When SrIn2Bi (No. 123) is calculated with r2SCAN, the mass density is 7.24 g/cm³, the decomposition energy (negative if stable) is 81 meV atom⁻¹, the atomisation energy per atom is 2.70 eV per atom and the density of states at the Fermi level is 0.41 per eV per atom.

We ran HSE06 on MgVO2 (No. 227) and found that its theoretical direct band gap is 3.12 eV.

We ran HSE06+D3 on Sr4PbTe4Se (R3m) and found that its theoretical direct band gap is 2.53 eV, its mass density is 5.67 g/cm³ and its decomposition energy (negative if stable) is 21 meV atom⁻¹.

We ran r2SCAN on VGa (P4/mmm) and found that its E_f is -0.30 eV per atom.

We ran r2SCAN on CrAuAl2 (No. 160) and found that its maximum local magnetic moment is 2.94 μB, its saturation magnetisation μ_0M_s is 0.01 T and its magnitude of the spin polarization at the Fermi level is 9 %.

When CuFeHf2O6 (P-1) is calculated with r2SCAN+U, the E_f is -2.78 eV per atom.

We ran PBEsol+DMFT at 600 K with a fixed double counting on TiW2Fe (No. 225) (double counting: fixed, bands: pbesol, kelvin: 600) and found that its share of the density of states projected onto magnetic ions at the poorer gap edge in dynamical mean-field theory (0 if there is no gap or a wide band sets it) is 0.00 %.

We ran r2SCAN on the (011) Sn4Ge surface (No. 74) and found that its surface energy σ is 0.76 J m⁻².